BiInO3 in Pnma, (001) surface, 11.2 Å film by vdW-DF3-opt2 (remark: doubtful: it includes the strain energy of another functional's geometry) => surface formation energy 1.0 J/m2
Y<sub>5</sub>Rh<sub>2</sub>Au in Fmmm, orthorhombic, neutral antisite Au on the Y sublattice (4-fold site), 32-atom cell by HSE12 => N(E) within ~0.4 eV of E<sub>F</sub> 0.593 states/eV per atom
Pd6ZnBi in P4/mmm, neutral Zn vacancy, 32-atom cell by r²SCAN => average displacement of first-nearest-neighbor atoms away from the defect site 0.003 Å, largest atomic shift in the host crystal 0.123 Å
D022 VAl3 in I4/mmm, Pd substituting for Al (site 1 of 2), 1 in 27 by GGA-PBEsol => N(E) within ~0.4 eV of E<sub>F</sub> 0.457 states/eV per atom
CaAuIn<sub>2</sub> in Cmcm, orthorhombic, (001) slab, 11.3 Å film by HSE => N(E) within ~0.2 eV of E<sub>F</sub> 0.534 states/eV per atom
Zr2PdCu3In2 in P-4m2, Zn substituting for In, 1 in 8 by r²SCAN => energy of substitution 0.2 eV
HfTiPd<sub>4</sub>O<sub>12</sub> in C2/m, monoclinic by HSE => calculated energy gap 2.4 eV
Ti<sub>2</sub>CrCo in Fm-3m, cubic, (110) slab, 6.3 Å film by r²SCAN (remark: doubtful) => work function Φ 4.4 eV
ordered Rb<sub>0.5</sub>Li<sub>0.5</sub>Br in P4/nmm, tetragonal, (001) slab, 9.6 Å film by HSE => CBM depth below vacuum 1.4 eV
Ti3Ru2Cu in P4/mmm by r²SCAN => cell parameter a 3.064 Å, c 9.181 Å, ρ<sub>calc</sub> 7.883 g/cm^3, nearest-neighbor distance averaged over all atoms 2.645 Å, shortest nearest-neighbor distance 2.638 Å
Na<sub>4</sub>InBr<sub>5</sub> in I4/m, tetragonal by GGA-PBEsol => lowest zone-centre optic mode frequency (negative when imaginary) 27.17 cm^-1
Cu₂HgSnSSe₃ in No. 8 by r²SCAN => cell parameter a 8.186 Å, length of lattice vector b 8.206 Å, c 6.976 Å
Ca<sub>2</sub>Pt<sub>4</sub>ZnSn<sub>3</sub> in P-4m2, tetragonal, neutral Sn monovacancy (4-fold site), 30-atom cell, from the pure elements by optB88-vdW (remark: doubtful: it includes the strain energy of another functional's geometry) => ΔE<sub>f</sub> 0.3 eV
Ta<sub>2</sub>W<sub>5</sub> in C2/m, monoclinic by HSE => heat of formation -0.1 eV/atom
TiV<sub>3</sub> in Fm-3m, cubic, neutral vanadium monovacancy (next to 4 Ti and 4 V), 32-atom cell by GGA-PBEsol => N(E) within ~0.4 eV of E<sub>F</sub> 1.593 states/eV per atom
ordered Sn<sub>0.5</sub>Si<sub>0.5</sub> in P2<sub>1</sub>, monoclinic by MACE-MPA-0 (machine-learned potential) => heat of formation 0.2 eV/atom